First-principles data

W2NiCu in Pbcm / r2SCAN meta-GGA / theoretical band gap: 0.00 eV
Ba3Sr5Si16 in Pm, start: r²SCAN / GW (G₀W₀@r²SCAN) / theoretical band gap: 1.39 eV
CoNiCu in P$\bar{3}$m1 / DFT (PBEsol) / theoretical band gap: 0.00 eV
PbCdO$_{2}$(OH)$_{2}$ in P2$_{1}$/c / r²SCAN+rVV10 / theoretical band gap: 0.63 eV
BiCo$_{2}$GaO$_{5}$ in Cmcm / HSE06+D3 / theoretical band gap: 3.48 eV
Ca$_{3}$TbAlTi$_{3}$O$_{12}$ in Ia$\bar{3}$ / B3LYP (remark: 4f levels left out) / theoretical band gap: 5.96 eV
B$_{14}$Se$_{5}$ in Cm / DD-r²SCANH with spin-orbit coupling / theoretical band gap: 3.19 eV
Ta$_{5}$Ge in P$\bar{3}$c1 / r2SCAN meta-GGA / theoretical band gap: 0.00 eV
SrW$_{5}$Si$_{3}$ in P4mm / r2SCAN meta-GGA / theoretical band gap: 0.00 eV
TmCrGe in P4/nmm / r2SCAN meta-GGA (remark: 4f levels left out) / theoretical band gap: 0.00 eV
BeAlAsTe in P3m1 / HSE06 hybrid DFT / theoretical band gap: 2.47 eV
Zn$_{24}$ScMo$_{7}$O$_{40}$ in P3, non-spin-polarized / r2SCAN meta-GGA / theoretical band gap: 0.00 eV
TiTa3N6 in Cmm2 / r2SCAN meta-GGA / theoretical band gap: 0.00 eV
CdBr2Cl3 in P1 / HSE06 hybrid DFT / theoretical band gap: 2.34 eV
La2LuB3N6 in P-1 / HSE06 hybrid DFT / theoretical band gap: 3.35 eV
LuAg3Br6 in C2/c / r²SCAN+rVV10 / theoretical band gap: 2.40 eV